DFT results

HSE06 on r2SCAN geometries gives an In atom (bonded to 6 O; 3.84 Å from the defect) at an O vacancy (charge +2; the missing O was bonded to 1 In, 1 Ga and 2 Zn; nearest metals Zn at 1.9 Å, Ga at 2.1 Å, Zn at 2.5 Å, In at 3.0 Å and Ga at 3.1 Å) in non-crystalline InGaZnO4 (remark: such values missed their lab check, which had only other elements; a learned potential made the glass) a nuclear quadrupole interaction constant C_Q(¹¹⁵In) of 180 MHz.